Simulation summary

Task: estimate the B2GP-PLYP-D3(BJ)//ωB97X-D3(BJ) result for gaseous Mo(Me-amd) (name: (N,N'-dimethylacetamidinato)molybdenum) (remark: not checked against measurements).
Answer: vertical ionisation energy (VIE) 5.61 eV and AIE 5.10 eV